Calculated properties

Formula & Symmetry & Theory & Electron effective mass m* [m0] \\
\hline
C10H9BrO5 & P-1 & r²SCAN+rVV10 & 2.80 \\